Simulation summary

Calculations on a substitutional Os impurity at the Al site (OsAl) in corundum (Al2O3) (charge +1, spin 1, about C1 symmetry, nucleus: O with 3 Al at 1.87 to 2.04 Å and 1 Os at 1.94 Å, 1.94 Å from the atom with the most spin) with HSE (remark: not fully relaxed) yield an isotropic ¹⁷O hyperfine coupling a of -3.65 MHz, an axial ¹⁷O hyperfine coupling b (A∥ = a + 2b) of 5.78 MHz, a net spin on the atom (in its Voronoi cell) of 0.139 electrons, a net s spin on the atom (in its PAW sphere) of 0.001 electrons and a net p spin on the atom (in its PAW sphere) of 0.083 electrons.

With r2SCAN on HSE06 geometries, we obtain for a pair made of a substitutional Ga impurity at the Zr site and a substitutional C impurity at the O site (GaZr–CO) in monoclinic O2Zr (charge 0, spin 1/2, on the O site with 3 Zr at a mean 2.09 Å, about C1 symmetry, nucleus: O with 3 Zr at 2.10 to 2.19 Å, 2.77 Å from the atom with the most spin) (remark: this charge is never the stable one; in a test radical the isotropic part was over 25% off the all-electron value) an isotropic ¹⁷O hyperfine coupling a of -14.7 MHz and an axial ¹⁷O hyperfine coupling b (A∥ = a + 2b) of -5.97 MHz.

With r2SCAN on HSE06 geometries, we obtain for a pair made of a substitutional N impurity at the O site and a substitutional N impurity at the O site (NO–NO) in HfO2 (hafnium oxide) [Pca21] (charge -1, spin 1/2, on the O site with 3 Hf at a mean 2.10 Å and the O site with 4 Hf at a mean 2.18 Å, about C1 symmetry, nucleus: O with 3 Hf at 2.02 to 2.16 Å, 2.71 Å from the atom with the most spin) (remark: this charge is never the stable one; the electron may be partly the host's own; in a test radical the isotropic part was over 25% off the all-electron value) an isotropic ¹⁷O hyperfine coupling a of -10.6 MHz and an axial ¹⁷O hyperfine coupling b (A∥ = a + 2b) of -5.68 MHz.